Simulation summary

We ran r2SCAN on Ag16Cu8IrP7Se32 (P1) and found that its crystal density is 5.84 g/cm^3, its E_compound − E_competing phases is 43 meV atom⁻¹ and its cohesive energy is 3.11 eV per atom. When triclinic La₇Nb₂₄VO₇₂ (P1, triclinic) is calculated with r2SCAN, the formation enthalpy is -3.07 eV per atom. When tetragonal BeGa₂SiN₄ (I4̄, tetragonal) is calculated with r2SCAN, the K0 is 216 GPa. We ran r2SCAN on ScCu3Al2 (P-3m1) and found that its crystal density is 5.56 g/cm^3, its E_compound − E_competing phases is 80 meV atom⁻¹, its cohesive energy is 4.14 eV per atom and its DOS at the Fermi level is 0.38 per eV per atom. When trigonal discandium carbide (P3̄m1, trigonal) is calculated with r2SCAN+rVV10, the mean atomic volume is 17.9 Å^3/atom. When orthorhombic Au₃Pb₂ (Fdd2, orthorhombic) is calculated with r2SCAN+rVV10, the K0 is 83 GPa. We ran r2SCAN+rVV10 on trigonal HfNb₃Ga₂C₂ (P3m1, trigonal) and found that its magnetic moment is 0.00 μB per atom. When trigonal Bi₄Sb₂Te₃ (P3̄m1, trigonal) is calculated with rev-vdW-DF2, the formation enthalpy is -0.09 eV per atom. We ran r2SCAN on monoclinic Pd₄AuB (C2/m, monoclinic) and found that its mean atomic volume is 14.3 Å^3/atom. We ran HSE06 on cubic NiSnS (P2₁3, cubic) and found that its calculated smallest direct gap is 0.32 eV and its calculated electronic band gap Eg with SOC included is 0.10 eV. When orthorhombic Rb₂Cd₅As₄ (Cmcm, orthorhombic) is calculated with r2SCAN, the magnetic moment is 0.00 μB per atom. We ran r2SCAN on cubic Ti₃GaN (Pm3̄m, cubic) and found that its formation enthalpy is -1.07 eV per atom.